Simulation summary

Compound	Symmetry	Case	Method	Result
ordered Mg₀.₅Cd₀.₅O	Pmmn	(010) facet, film thickness 9.0 Å	HSE06	electron affinity 2.98 eV
RhZrSc₄	C2/m	(110) facet, film thickness 12.6 Å	GGA-PBEsol	work function Φ 3.05 eV
Zn₄RuSc₂	P4/nmm	(100) facet, film thickness 13.4 Å	r²SCAN+SOC	DOS within ~0.2 eV of E_F 0.263 states/eV per atom
ordered Ga₀.₇₅Al₀.₂₅Sb	I222	substitutional indium on the gallium site (In_Ga) (site 2 of 2), sublattice concentration 1/9	r²SCAN	unit cell dimension a 3.170 Å; length of lattice vector b 7.764 Å; unit-cell parameter c 15.49 Å; average of the 6 shortest interatomic distances from the doping site 3.083 Å; relative change in mean atomic volume 1.585 %